optB88-vdW//r2SCAN+rVV10 run on clean Ru(0001) surface, trihydrido(trimethylamine)aluminium adsorbed on a full inhibitor layer of butanethiol (bound by BuSH → C4H9S* + ½ H2; 5.7 per nm²), 1.57 nm² cell (remark: not checked against measurements) finished: molecular adsorption energy (negative if bound) = -0.43 eV
rev-vdW-DF2//r2SCAN+rVV10 run on bare TiN(100), bis(ethylcyclopentadienyl)ruthenium adsorbed on a full inhibitor layer of diethyl sulfide (bound by Et2S → C2H5S* + C2H5*; 2.2 per nm²), less one molecule per cell,, 1.78 nm² cell (remark: not checked against measurements) finished: molecular adsorption energy (negative if bound) = -1.06 eV
r2SCAN+rVV10 run on amine-functionalized monoclinic HfO2(001) bearing 3.8 bridging NH2 and 3.8 bridging OH groups per square nanometer, HfCl4 adsorbed on a full inhibitor layer of butanethiol (bound by BuSH + NH2* → C4H9S* + NH3; 3.8 per nm²), 1.06 nm² cell (remark: not checked against measurements; the slab has a lower form) finished: molecular adsorption energy (negative if bound) = -0.35 eV
r2SCAN+rVV10 run on clean W(110) surface, (cyclopentadienyl)tris(dimethylamido)hafnium adsorbed on a full inhibitor layer of ethanethiol (bound by EtSH → C2H5S* + ½ H2; 6.1 per nm²), 1.48 nm² cell (remark: not checked against measurements) finished: molecular adsorption energy (negative if bound) = -0.57 eV
ωB97M-V//r2SCAN+rVV10 run on amorphous SiO2 with 4.1 OH/nm², Co(CO)3(NO) adsorbed on a full inhibitor layer of (dimethylamino)trimethylsilane (bound by SiMe3(NMe2) + H* → SiC3H9* + C2H7N; 2.8 per nm²), 1.45 nm² cell (remark: not checked against measurements; its electronic state is in doubt; one patch of a glass that a learned potential made; the slab has a lower form) finished: molecular adsorption energy (negative if bound) = -0.53 eV